DFT results

According to PBEsol, orthorhombic MgSiN2 (space group Pna21) has a density of 3.13 g/cm3 and an energy relative to competing phases of -204 meV/atom. As measured, it has a density of 3.12 g/cm³ (X-ray density, X-ray powder diffraction).
According to r²SCAN, CoAs2 (cobalt diarsenide) (space group P21/c, No. 14) has a net magnetic moment μ of 0.00 μB/atom.
According to r²SCAN, CuScSeS (space group P3m1) has a bulk modulus B_0 of 83 GPa.
At the r²SCAN level, Li7TaO6 (space group P1) shows a density of 4.32 g/cm3, an energy relative to competing phases of 15 meV/atom and an E_coh per atom of 4.96 eV atom⁻¹.
According to r²SCAN, Hf2AlN MAX phase (space group P63/mmc) (remark: without scattering by electrons; metallic, and in good metals electrons carry most of the heat; the lattice part leaves out scattering by electrons, so may be too high) has an electronic thermal conductivity from the Wiedemann–Franz law at room temperature of 40.00 W/(m·K), a lattice thermal conductivity along the a axis at room temperature from the Boltzmann transport equation with r2SCAN of 28.08 W/(m·K), a κ_ph(300 K) parallel to b from the Peierls–Boltzmann equation at the r²SCAN level of 28.08 W/(m·K), a κ_L along c at room temperature (r2SCAN-BTE) of 16.22 W/(m·K), a mean κ_lat at room temperature with no phonon–isotope scattering (r2SCAN phonon BTE) of 25.09 W/(m·K) and a lattice thermal conductivity along the most conductive direction at room temperature (BTE, r2SCAN) of 28.08 W/(m·K).
At the r²SCAN level, the Pd4Mn(310) surface (space group I4/m, No. 87) shows a surface energy per unit area of 1.73 J m⁻².
At the r²SCAN level, the Co3Fe2Ge(11-20) surface (space group P-3m1, No. 164) shows an E_vac − E_F of 4.80 eV.
According to r²SCAN, ZnIn2Se4 (space group I-4) has a bulk modulus B_0 of 35 GPa.
At the HSE06 level, NbCaO4 (space group P-1, No. 2) shows an average volume per atom of 14.1 Å³ per atom.
At the r²SCAN level, the BeZnGe2N4(211) surface (space group I-4, No. 82) (remark: may be polar) shows a surface energy per unit area of 2.36 J m⁻².
At the r²SCAN level, Au5Pd4 (space group I4/mmm, No. 139) shows a net magnetic moment μ of 0.00 μB/atom.
At the r²SCAN level, ScDyS3 (space group Pnma, No. 62) shows a bulk modulus B_0 of 82 GPa.